Simulation summary

compound & case & functional & a-axis length [angstrom] & length of lattice vector c [angstrom] & theoretical density [g/cm^3] & mean distance to the closest neighbouring atom [angstrom] & shortest bond length from Ba to its first coordination sphere [angstrom] & maximum distance from Ba to its first-shell neighbors [angstrom] & experiment \\
\hline
B8 baria & +0.5% (0001) biaxial strain & PBE & 3.831 & 6.629 & 6.044 & 2.764 & 2.764 & 2.764 & unstrained BaO (Fm-3m): density 5.992 g/cm³ \\